## RuCrZrV [P4mm]
MACE-MPA-0 (machine-learned potential) results
formation energy: -0.16 eV per atom

## LaBiO2Se [I4mm]
GGA-PBEsol results
hole mass (harmonic mean over directions): 1.058 m_e
shear modulus (Hill average): 27.94 GPa
Young's modulus (Hill average): 74.78 GPa
elastic constant C11: 165.8 GPa
elastic constant C12: 56.38 GPa

## Fr2AsOCl3F2 [Cm]
GGA-PBEsol results
mean electronic relative permittivity: 2.772
long-wavelength refractive index (mean over directions): 1.665

## LaScPt2 [Amm2]
optB86b-vdW results
density of states within about 0.2 eV of the Fermi level: 0.711 states/eV per atom
mean Fermi velocity: 3.884 10⁵ m/s

## AlAuMg4 [I422]
HSE results
formation energy: -0.24 eV per atom

## Au3Nb2Ta [P4/mmm], lattice fixed to that of TaNb2Rh3
PBEsol+SOC results
calculated band gap: 0.00 eV

## Pb2ClF5 [I4mm]
vdW-DF3-opt2 results
remark: doubtful: it includes the strain energy of another functional's geometry
formation energy: -1.98 eV per atom

## C15 TaV2 [Fd-3m]
TPSS results
remark: doubtful: it includes the strain energy of another functional's geometry
formation energy: -0.11 eV per atom

## L12 CdPt3
AM05 results
volume: 15.7 Å³ per atom

## Ba3SiO [Imma]
GGA-PBEsol results
formation energy: -1.30 eV per atom

## Ba2CN2Br2 [C2/m], -0.5% isotropic strain within the (001) plane
r²SCAN results
energy relative to the unstrained cell: 0.184 meV/atom
mean in-plane stress, positive in tension: -0.222 GPa

## 2H-NbS2 [P63/mmc]
rVV10 results
lowest optical phonon at the zone centre (negative if imaginary): 32.38 cm⁻¹

## BiRb2CsF6 [R3]
r2SCAN+D3(BJ)-ATM results
formation energy: -2.85 eV per atom

## Au3WMg2 [P4/mmm]
SOGGA results
density of states within about 0.2 eV of the Fermi level: 0.440 states/eV per atom

## In2Ga3As4Bi [I-4m2]
LAK results
remark: doubtful: it includes the strain energy of another functional's geometry
formation energy: -0.32 eV per atom

## In3CdBa [I-4m2]
MACE-MPA-0 (machine-learned potential) results
remark: without LO-TO splitting
highest zone-center phonon frequency: 144 cm⁻¹

## Cu2HgSiSeTe3 [Cm], -1.2% uniaxial strain along [100]
DFT-LDA results
calculated band gap: 0.00 eV

## epsilon-InSe
rev-vdW-DF2 results
volume: 29.9 Å³ per atom

## GeBiTe3 [R-3]
rVV10 results
volume: 34.8 Å³ per atom

## GaIr2Sr2Si [P4mm]
r2SCAN-L results
volume: 23.2 Å³ per atom

## CuCN [P6mm]
optB88-vdW results
volume: 15.1 Å³ per atom

## SiGe3C4 [Pm]
AM05 results
remark: doubtful: it includes the strain energy of another functional's geometry
energy of mixing from SiC and GeC in the Ama2 structure: 26.2 meV/atom

## InAu2Al [P4/mmm]
MACE-MPA-0 (machine-learned potential) results
remark: doubtful: it relaxed to a cell whose proportions differ from the given one's by over 8%; without LO-TO splitting
highest zone-center phonon frequency: 154 cm⁻¹

## Sn4GaIn3Pd4 [P-43m]
r²SCAN results
density of states within about 0.4 eV of the Fermi level: 0.361 states/eV per atom
highest zone-centre vibration of the computed cell: 176.3 cm⁻¹
energy of mixing from PdInSn and PdGaSn in the F-43m structure: 5.417 meV/atom

## GaSr2O4 [I4/mmm], lattice fixed to that of Sr2AlO4
SevenNet-0 (machine-learned potential) results
lowest optical phonon at the zone centre (negative if imaginary): 107.6 cm⁻¹

## RhLaSi [P4/nmm]
r²SCAN results
remark: doubtful: it relaxed to a cell whose proportions differ from the given one's by over 8%
density of states within about 0.2 eV of the Fermi level: 0.239 states/eV per atom
shear modulus (Hill average): 36.37 GPa
Young's modulus (Hill average): 87.61 GPa
elastic constant C11: 162.3 GPa
elastic constant C12: 61.62 GPa
elastic constant C13: 37.45 GPa

## Sn3GeS8 [C2]
r²SCAN results
volume: 27.8 Å³ per atom

## Al2Cu3Y [Cmmm]
r²SCAN results
resistivity at 300 K: 11.0 μΩ cm

## SnNaCl3 [Cmc21]
r2SCAN+rVV10 results
density: 3.012 g/cm³
mean distance to the nearest neighbour: 2.707 Å
lattice constant a: 4.136 Å
lattice constant b: 19.06 Å
lattice constant c: 6.939 Å
mean distance from the Cl site to its first shell of neighbours: 2.870 Å

## Li2KRbSe2 [P4mm]
r2SCAN+D3(BJ) results
static dielectric constant: 7.6

## In3GaAs3P [R3m]
GGA-PBEsol results
lowest optical phonon at the zone centre (negative if imaginary): 35.90 cm⁻¹
mean lattice thermal conductivity at 300 K: 12.62 W/(m K)
lattice thermal conductivity across the c axis at 300 K: 13.36 W/(m K)
mean lattice thermal conductivity at 300 K with a single isotope of each element: 12.66 W/(m K)

## ZrS2 [R-3m], +1% isotropic strain within the (0001) plane
r2SCAN+D3(BJ) results
strain normal to the (0001) plane: -0.520 %